- Mg1 Pb1 Se2 (space group I-42d, #122): SCAN mean electron effective mass 0.47 electron masses